Compound	Space group	Functional	Remark	Result
Ba2HgO3	R-3m	HSE06	with a line 95% as strong at 658 cm⁻¹	frequency of the strongest Raman line in HSE06 186 cm⁻¹
CdUO4	R-3m, #166	HSE06	with a line 83% as strong at 701 cm⁻¹	frequency of the strongest Raman line in HSE06 526 cm⁻¹
Cu5O2(AsO4)2	P-1, #2	HSE06	with a line 85% as strong at 66 cm⁻¹	frequency of the strongest Raman line in HSE06 867 cm⁻¹
Na2MoO4	Fd-3m, #227	HSE06	with a line 94% as strong at 938 cm⁻¹	frequency of the strongest Raman line in HSE06 312 cm⁻¹
NiAsO3	P-31m, #162	HSE06	-	frequency of the strongest Raman line in HSE06 852 cm⁻¹; scattering efficiency of the strongest Raman line above 50 cm⁻¹ in HSE06 584.2 10⁻⁹ per cm and steradian; scattering efficiency of all the Raman lines above 50 cm⁻¹, longitudinal ones aside, in HSE06 1293.6 10⁻⁹ per cm and steradian; share of the strongest Raman line in the spectrum's area, in HSE06 45 %; highest vibration at Γ, without the longitudinal shift, in HSE06 852 cm⁻¹
RbZnScTe3	Cmcm, #63	HSE06	with a line 67% as strong at 84 cm⁻¹	frequency of the strongest Raman line in HSE06 132 cm⁻¹
Fe2Ti2O7	C2/m, #12	HSE06	with a line 96% as strong at 644 cm⁻¹	frequency of the strongest Raman line in HSE06 158 cm⁻¹
N2O	Pnma, #62	HSE06+D3	relaxed again to an a axis 7% longer than its try's, with a line 65% as strong at 137 cm⁻¹	frequency of the strongest Raman line in HSE06 95 cm⁻¹
Cs2SmF5	Pnma	HSE06	relaxed again to an a axis 6% longer than its try's, with a line 98% as strong at 143 cm⁻¹	frequency of the strongest Raman line in HSE06 450 cm⁻¹
RbCdScTe3	Cmcm, #63	HSE06	with a line 73% as strong at 75 cm⁻¹	frequency of the strongest Raman line in HSE06 133 cm⁻¹
LaTeCl	Pnma, #62	HSE06	with a line 97% as strong at 67 cm⁻¹	frequency of the strongest Raman line in HSE06 103 cm⁻¹